formula  symmetry  system  method  remark  smallest eigenvalue of the on-site force-constant matrix of Cr [eV/Å²]  intermediate principal value of the onsite force-constant tensor Φ<sub>ii</sub> of the chromium atom [eV/Å²]  maximum principal value of the onsite force-constant tensor Φ<sub>ii</sub> of the chromium atom [eV/Å²]
3C-silicon carbide  F-43m, no. 216  Cr<sub>C</sub> defect, +2 charge state with 2 unpaired electrons, Cr displaced to an interstitial-like position next to a vacancy  DFT (r2SCAN)  rough, as a distortion around the defect is nearly unstable; the force constants are rough  12.6  26.6  29.3